transition-state theory on HSE06-D3(BJ)//r2SCAN+rVV10 run on α-cristobalite SiO2(101) with 4.9 single silanols per nm², etch step (*CH2)2(*O)SiF + HCl(g) → (*CH2)(*O)SiClF + *CH3 (HCl breaking the Si-C back bond; CH2 in place of two of the site's O neighbours), 1.63 nm² cell (remark: r2SCAN+rVV10 missed its lab check on barriers) finished: log10 of the rate of crossing the barrier in s⁻¹ (from the gas at 1 Torr, per free site, 25 °C) = -25.2, log10 of the rate of crossing the barrier in s⁻¹ (from the gas at 1 Torr, per free site, 250 °C) = -13.4, log10 of the rate of crossing the barrier in s⁻¹ (from the gas at 1 Torr, per free site, 600 °C) = -7.1, log10 of the rate constant of crossing the barrier in s⁻¹ (from the adsorbed state, 25 °C) = -23.3, log10 of the rate constant of crossing the barrier in s⁻¹ (from the adsorbed state, 250 °C) = -8.2, log10 of the rate constant of crossing the barrier in s⁻¹ (from the adsorbed state, 600 °C) = -0.2
transition-state theory on RPBE//r2SCAN+rVV10 run on silicon (100)-(2×1) with a single hydrogen on each dimer atom, etch step (*O)(*Si)(*SiH)SiF + HF(g) → (*O)(*SiH)SiF2 + *SiH (HF breaking the Si-Si back bond; O inserted in one of its back bonds), 1.18 nm² cell (remark: r2SCAN+rVV10 missed its lab check on barriers) finished: log10 of the rate of crossing the barrier in s⁻¹ (from the gas at 1 Torr, per free site, 25 °C) = -21.9, log10 of the rate of crossing the barrier in s⁻¹ (from the gas at 1 Torr, per free site, 250 °C) = -11.2, log10 of the rate of crossing the barrier in s⁻¹ (from the gas at 1 Torr, per free site, 600 °C) = -5.4
transition-state theory on HSE06-D3(BJ)//r2SCAN+rVV10 run on (2×1)-reconstructed Si0.5Ge0.5(100) surface with each dimer atom terminated by one fluorine atom, etch step (*Si)2SiF2 + HF(g) → (*Si)SiF3 + *SiH (HF breaking the Si-Si back bond; once the site has reacted with 1 F2), at the Si that starts bonded to F at 1.59, F at 1.59, Si at 2.33 and Si at 2.34 Å, whose 2.34 Å bond breaks, 1.22 nm² cell (remark: r2SCAN+rVV10 missed its lab check on barriers; one random arrangement of the alloy) finished: log10 of the rate of crossing the barrier in s⁻¹ (from the gas at 1 Torr, per free site, 25 °C) = -17.3, log10 of the rate of crossing the barrier in s⁻¹ (from the gas at 1 Torr, per free site, 250 °C) = -8.9, log10 of the rate of crossing the barrier in s⁻¹ (from the gas at 1 Torr, per free site, 600 °C) = -4.3, log10 of the rate constant of crossing the barrier in s⁻¹ (from the adsorbed state, 25 °C) = -13.8, log10 of the rate constant of crossing the barrier in s⁻¹ (from the adsorbed state, 250 °C) = -2.8, log10 of the rate constant of crossing the barrier in s⁻¹ (from the adsorbed state, 600 °C) = 3.1